We ran r2SCAN+rVV10 on tetragonal AuBr6CuK2 in I4/mmm, No. 139 and found that its V/N is 30 Å3/atom.